Calculated properties

At the rev-vdW-DF2//r2SCAN+rVV10 level, O3 adsorbed on α-cristobalite SiO2(101) with 4.9 OCH3 per nm² (coverage 0.61 per nm², reacted: split into CH2O (with CH2 from the surface, unbound) and O2 (unbound), 1 O-O bond opened) (remark: not checked against measurements; other products may be lower) shows an adsorption energy with surface reaction, referenced to the gas-phase molecule (exothermic negative) of -3.03 eV.

According to r2SCAN+rVV10, the etch step *AlF2 + HF(g) → *AlF2-F + H (on 1 O) (HF splitting its H-F bond) on amorphous Al$_{2}$O$_{3}$ surface with 7.2 fluorine atoms per square nanometer (starting site geometry: one Al bound to F (1.65 Å), F (1.72 Å), O (1.79 Å) and O (1.82 Å), cell area: 1.11 nm²) (remark: one patch of a glass that a learned potential made; one site of one small amorphous model; the surface is metastable, as it has a lower form) has a final-state length of the newly formed Al–F bond of 1.68 Å.

According to DD-PBE0 on HSE06 geometries, a nearest-neighbor $\mathrm{Zn_{Al}}$–$\mathrm{Mg_{Al}}$ pair in w-aluminium nitride (charge +1, spin 3/2, about C1 symmetry, nucleus: Zn with 4 N at 1.92 to 2.07 Å, part of the defect, 4.92 Å from the atom with the most spin) (remark: the ground state is unsure) has a ⁶⁷Zn quadrupolar coupling constant C$_{Q}$ of -36.5 MHz and a Voronoi spin population of the atom of 0.102 electrons.

At the r2SCAN+rVV10 level, the reaction Ta-N + H2S → Ta-SH + H-N of one molecule with one Ta-N bond in a-Ta$_{3}$N$_{5}$ (attack on the Ta of one TaN5 unit, at a 1.94 Å bond selected for a low-lying product, leaving N shared by 3 Ta at 100° and 102° to that bond) (remark: this method missed its lab check on reaction energies; a learned potential made the glass; other bonds change too; the search is unsure in glasses with a metal; the molecule falls apart with no barrier; the attacked bond doesn't fully break) shows a reaction Gibbs energy at 25 °C and 1 bar partial pressure of each gas of 0.26 eV, a reaction Gibbs energy at 400 °C and 1 bar partial pressure of each gas of 0.92 eV and a reaction Gibbs energy at 900 °C and 1 bar partial pressure of each gas of 1.76 eV.

According to r²SCAN, Ca on C's site in 4H-SiC (P63mc) (4H polytype, hexagonal (h) C site, charge +3, 1 unpaired electron, Ca relaxed off the site) (remark: rough, as its electronic state depends on the k-points) has an interatomic distance from Ca to its 3rd nearest Si among the neighbours of Ca and of its original site of 2.68 Å, a longitudinal spring constant between calcium and its 3rd nearest silicon atom among the neighbors of its relaxed and initial positions of 6.9 eV/Å², a distance r(Ca–Si) to the 4th nearest Si (counting atoms neighbouring Ca or its site before relaxation) of 2.77 Å and a longitudinal spring constant between calcium and its 4th nearest silicon atom among the neighbors of its relaxed and initial positions of 5.5 eV/Å².

At the harmonic transition-state theory on optB88-vdW//rev-vdW-DF2 level, the reaction N2H4* → NH2NH* + H* on Rh(111) precovered with 1.3 (Cp) per nm² (1.57 nm² cell) (remark: the same calculation in rev-vdW-DF2 missed its lab check on clean surfaces' barriers; any barrier to entering the layer is left out) shows a log10 of the reactive sticking coefficient at 300 °C, neglecting site blocking by the layer of 0.0.

At the PBEsol on r2SCAN geometries level, an La atom dissolved interstitially in amorphous WO$_{3}$ (charge q = +3, E$_{F}$ − E$_{VBM}$ = E$_{g}$/2, mean of the per-cell minimum-energy sites) (remark: not checked against measurements; a learned potential made the glass; the glass settled further in some cells) shows a formation energy in the La-rich limit (bulk La reference) of -10.23 eV and a solution energy with a gas-phase La atom as reference of -14.98 eV.

According to r2SCAN molecular dynamics, the recoil ejection of Sr from the surface of bare tetragonal SrTiO3(001), SrO-ended (kick along the outward normal to the Sr atom, which has 8 Sr-O bonds to the surface and lies 0.19 Å below the highest atom, 1.21 nm² cell at 0 K, one trajectory after a recoil of 11.77 eV) has an E$_{⊥}$(Sr) at t = 10.14 fs of 11.10 eV, an E$_{⊥}$(Sr) at t = 21.35 fs of 9.69 eV, an E$_{⊥}$(Sr) at t = 33.5 fs of 7.98 eV, an E$_{⊥}$(Sr) at t = 44.71 fs of 6.31 eV, an E$_{⊥}$(Sr) at t = 60.47 fs of 4.08 eV and an E$_{⊥}$(Sr) at t = 78.47 fs of 2.42 eV.

At the HSE06 level, an O vacancy near the interface of amorphous SiO2 on amorphous InGaZnO4 (6.4 Å into the amorphous InGaZnO4 from interface 1) (remark: one site in one model; one charge is only metastable; the defect moves or rebonds away from this site; a lower structure may be missing; this method missed its lab check) shows an ε(+2/+1) − E$_{VBM}$, a-InGaZnO$_{4}$ of 4.16 eV.

At the PBEsol on HSE06 geometries level, $\mathrm{Os_{Zr}}$ in monoclinic zirconium(IV) oxide (No. 14) (charge +3, spin 1/2, about C1 symmetry, nucleus: O with 1 Os at 1.94 Å and 3 Zr at 2.28 to 2.49 Å, 1.94 Å from the atom with the most spin) shows a ¹⁷O isotropic hyperfine coupling constant of -2.92 MHz, an anisotropic ¹⁷O hyperfine coupling constant b (A∥ = a + 2b) of -15.2 MHz, a ¹⁷O C$_{Q}$ of -5.72 MHz and a Voronoi spin population of the atom of 0.092 electrons.

At the PBEsol with a finer k-mesh on r2SCAN+rVV10 geometries level, a shorted capacitor of tetragonal (P42/nmc) HfO2 (100) between Ru(0001) electrodes (8 cation planes thick, clamped to the polar phase's lattice, pseudocubic indices, fourfold axis in the plane along the polar phase's long axis, hcp Ru strained to fit the film, abrupt single-domain model) (remark: not checked against measurements; the electrode is strained by up to 6.4%; the film's middle turned polar) shows a ΔE vs. the same capacitor with a polar film of 65 meV per formula unit.

According to BEEF-vdW on rev-vdW-DF2 geometries, an ordered monolayer of the aminosilane C10H17NSi (O-H* + R-SiMe2(NMe2) → O-SiMe2R* + HNMe2, R = phenyl) on hydroxylated rutile SnO2(110), with 4.7 terminal OH and 4.7 bridging OH per nm² (remark: not checked against measurements; sensitive to the slab's thickness; a small difference, which magnifies errors) has a differential reaction energy per molecule from 2.33 to 3.11 molecules/nm² (negative = favorable) of 2.1 eV.